First-principles data

At the DFT-r2SCAN level, Ta3MoFe2 in P4/mmm shows a d ln M/d ln V of 2.28 and a K of 219 GPa. According to DFT-r2SCAN, Al5Fe6Mn in Cmmm, #65 has a d ln M/d ln V of 1.47 and a K of 91.0 GPa. According to DFT-r2SCAN, Co7Cr in P-6m2, #187 has a d ln M/d ln V of 0.95 and a K of 200 GPa. According to r2SCAN+U, cubic perovskite strontium nickelate has a d ln M/d ln V of 1.60 and a K of 139 GPa. At the DFT-r2SCAN level, GaCoSc4 in C2/c, #15 shows a d ln M/d ln V of 1.37 and a K of 61.6 GPa. According to DFT-r2SCAN, Sc3MnAg3Se8 in R-3m, #166 has a d ln M/d ln V of 0.20 and a K of 58.3 GPa. According to DFT-r2SCAN, Al3Co2Mn in P4/mmm, #123 has a d ln M/d ln V of 2.66 and a K of 129 GPa. At the DFT-r2SCAN level, Ga3Sc4 in R-3, #148 shows a d ln M/d ln V of 0.32 and a K of 78.9 GPa. At the DFT-r2SCAN level, Co6FeCr in P-6m2, #187 shows a d ln M/d ln V of 0.94 and a K of 188 GPa. At the DFT-r2SCAN level, Ga2ZnSr8 in C2/m, #12 shows a d ln M/d ln V of 5.21 and a K of 16.7 GPa. According to r2SCAN+U, VSe2O6 in P4cc has a d ln M/d ln V of 0.20 and a K of 35.7 GPa. According to DFT-r2SCAN, Mn6V5Ta in Cmmm, #65 has a d ln M/d ln V of 2.19 and a K of 95.8 GPa. At the DFT-r2SCAN level, FeMn3W2 in P63/mmc, #194 shows a d ln M/d ln V of 2.31 and a K of 177 GPa. At the DFT-r2SCAN level, La4YAg in P4/mmm shows a d ln M/d ln V of 1.44 and a K of 31.3 GPa. At the r2SCAN+rVV10 level, VZr2Te4 in C2/m, #12 shows a d ln M/d ln V of 1.57 and a K of 57.3 GPa. According to DFT-r2SCAN, TaV2Ga in P4/mmm has a d ln M/d ln V of 2.18 and a K of 142 GPa.